Calculations on the aqueous cleavage of the Si-N bond of Si(CH3)3-NHSiH3 (a cluster model of SiCN) by HF2⁻ (3 further explicit waters, etchant at 1 mol/L, associative path) with ωB97M-V/C-PCM//B3LYP-D4 (remark: this method missed its lab check; in ωB97M-V/SMD it lies below a neighboring minimum, so is no barrier from that side) yield a Gibbs free energy of TS2 (Si–N bond cleavage) relative to the separated reactants at 25 °C of 54.5 kJ/mol.
With r²SCAN-D4/SMD//B3LYP-D4, we obtain for Si-N bond scission by aqueous H2SO4 in Si(NH2)3-N(SiH3)2 (a model cluster for Si3N4) (associative reaction path, 1 M etchant as a preformed complex, 3 added explicit waters) (remark: this method missed its lab check; in ωB97M-V/SMD it lies below a neighboring minimum, so is no barrier from that side) a G(TS2) − G(separated reactants) for H transfer at 25 °C of -54.8 kJ/mol.
Calculations on the combined attack of H3PO4 and H3O⁺ on a Si(OSiH3)3-OH cluster representing SiO2 with Si–O bond rupture in aqueous medium (associative reaction path, 1 M etchant as a preformed complex, 3 added explicit waters) with ωB97M-V/C-PCM//B3LYP-D4 (remark: this method missed its lab check; in ωB97M-V/SMD it lies below a neighboring minimum, so is no barrier from that side) yield a Gibbs free energy of TS2 (Si–O bond cleavage) relative to the separated reactants at 25 °C of 57.0 kJ/mol.
With r²SCAN-D4/SMD//B3LYP-D4, we obtain for the aqueous cleavage of the Ge-H bond of GeH(GeH3)2-H (a cluster model of germanium) by water (helped by ethylenediamine) (3 further explicit waters, etchant at 1 mol/L, associative path) (remark: this method missed its lab check; no saddle was found, so a constrained structure stands in for it) a Gibbs free energy of TS2 (Ge–H bond cleavage) relative to the separated reactants at 25 °C of 145.2 kJ/mol.